[HSE06 hybrid DFT] C (space group #227), lithium at a substitutional site, charge 0, spin 3/2, about C3v symmetry, nucleus: C with 4 C at 1.49 to 1.55 Å, 4.16 Å from the atom with the most spin, mean of 3 alike: principal ¹³C hyperfine value (smallest in size) = -2.92 MHz, principal ¹³C hyperfine value (middle in size) = -5.13 MHz, principal ¹³C hyperfine value (largest in size) = -5.68 MHz, core-polarization part of the isotropic ¹³C hyperfine coupling = 0.07 MHz
[HSE06 hybrid DFT] 4H-SiC (space group P63mc), Cl on C's site next to interstitial N, 4H polytype, charge -1, spin 1/2, on the hexagonal site of C, about Cs symmetry, nucleus: C with 4 Si at 1.83 to 1.90 Å, 1.9 Å from the atom with the most spin, mean of 3 alike: principal ¹³C hyperfine value (smallest in size) = 49.4 MHz, principal ¹³C hyperfine value (middle in size) = 49.6 MHz, principal ¹³C hyperfine value (largest in size) = 63.4 MHz, core-polarization part of the isotropic ¹³C hyperfine coupling = -3.68 MHz
[HSE06 hybrid DFT] ZrHfO₄ (space group #7), complex formed by oxygen-site carbon and oxygen-site carbon, polar orthorhombic phase, Hf and Zr in alternate (001) planes, charge -1, spin 1/2, on the O site with 2 Hf and 2 Zr at a mean 2.19 Å and the O site with 2 Hf and 2 Zr at a mean 2.19 Å, about C1 symmetry, nucleus: C with 1 C at 1.46 Å, 2 Zr at 2.16 to 2.17 Å and 2 Hf at 2.33 to 2.48 Å, part of the defect, 1.46 Å from the atom with the most spin (remark: this charge is never the stable one): principal ¹³C hyperfine value (smallest in size) = -18.4 MHz, principal ¹³C hyperfine value (middle in size) = -20.5 MHz, principal ¹³C hyperfine value (largest in size) = 32.4 MHz, core-polarization part of the isotropic ¹³C hyperfine coupling = -18.6 MHz
[HSE06 hybrid DFT] β-Si₃N₄, complex formed by silicon-site carbon and silicon-site hafnium, charge -1, spin 1/2, about Cs symmetry, nucleus: C with 3 N at 1.38 to 1.46 Å, part of the defect and with the most spin: principal ¹³C hyperfine value (smallest in size) = 65.8 MHz, principal ¹³C hyperfine value (middle in size) = 67.3 MHz, principal ¹³C hyperfine value (largest in size) = 289 MHz, core-polarization part of the isotropic ¹³C hyperfine coupling = -89.1 MHz